DFT results

Y₂H₂ClI₃ (P3m1), point defect Br_Cl, on 1 of 4 sublattice sites by SCAN+rVV10 -> energy of substitution 0.38 eV
RhIn₂ (Fm-3m), (111) surface, 3.6 Å slab by LDA (remark: doubtful) -> density of states N(E) averaged over approximately EF ± 0.2 eV 0.630 states/eV per atom
calcium monoaluminate (CaAl₂O₄) (P2₁/m), point defect H_O (site 3 of 4), 6.25% H substitution by evGW0@r2SCAN -> calculated largest Eg near the Fermi energy 5.355 eV
Sr₃Zn₈Ga₃ (C2/m) by vdW-DF3-opt1 -> density of states N(E) averaged over approximately EF ± 0.4 eV 0.422 states/eV per atom